Formula	Space group	System	Method	Work function [eV]	experiment
Ni2Zr2Hf(2 0 -1)	C2/m, #12	no spin	r²SCAN	3.18	-
CsCl-type RuSi(1 1 0)	-	-	GGA-PBEsol	5.04	-
Mo3N(1 0 0)	Amm2, #38	-	r²SCAN	5.56	-
NaY2S3	C2/m	(10-1) surface	r²SCAN	2.34	-
Pt3Ta(0 0 1)	P21/m, #11	-	r²SCAN	5.07	-
Re3B4	P63/mmc	(0001) surface	r²SCAN	4.46	-
Pt3Ni5(0 1 3)	Immm, #71	-	r²SCAN	4.59	-
Tc3ReO(0001)	P-3m1, #164	-	r²SCAN	7.28	-
OsRu2Zr3B3(2 1 1)	Pmma, #51	-	r²SCAN	4.08	-
Pd5Sb3(0 1 1)	C2/c, #15	-	r²SCAN	4.69	-
PdGe2(1 1 1)	Pa-3, #205	-	r2SCAN+rVV10	4.71	-
InHfIr2(1 1 2)	I4/mmm, #139	-	r²SCAN	4.40	-
GaNi3Ge2Si3(0 1 0)	Imm2, #44	no spin	r²SCAN	4.83	-
Al4ZnNb10(2 1 -3)	P2/m, #10	-	r²SCAN	3.97	-
A15 AlMo3(2 2 1)	Pm-3n, #223	-	GGA-PBEsol	4.21	-
TiNiAu	P4/nmm	(111) surface, no spin	r2SCAN+rVV10	4.20	-
AlGa2V(1 1 2)	I-4m2, #119	-	r2SCAN+rVV10	4.37	-
BeReTi2(1 0 2)	P4/mmm, #123	-	r²SCAN	4.53	-
AuCuSc2(2 1 1)	Fm-3m, #225	-	r²SCAN	3.44	-
NbTl2Se2(0001)	R3m, #160	-	r2SCAN+rVV10	3.01	-
TaHfB3(1 7 0)	Cmcm, #63	-	r²SCAN	4.47	-
PtNiV(1 0 0)	Ama2, #40	-	r²SCAN	4.98	-
χ-Co3W(0001)	-	-	r²SCAN	5.04	-
Mo3KSe3(12-30)	P63/m, #176	-	r2SCAN+rVV10	3.73	-
AuFe(1 1 0)	P4/nmm, #129	-	r²SCAN	4.69	-
LaRu3B2	P6/mmm	(11-21) surface	r²SCAN	3.44	-
TaZr2C2(0 1 0)	C2/c, #15	-	r²SCAN	2.64	-
BiRaO3(1 1 0)	Pm-3m, #221	-	r2SCAN+rVV10	4.74	-
Th3ReC4	Pmmm	(110) surface	r2SCAN+rVV10	3.51	-
Hf2LaSrN4(0001)	R-3m, #166	-	r²SCAN	2.98	-
Ta2Ge2C	P-3m1	(0001) surface	r²SCAN	5.50	-
fcc Pt(3 3 1)	-	-	r²SCAN	5.41	work function 5.12 eV ((331) face, relative to total-emission value 5.32 eV, field emission)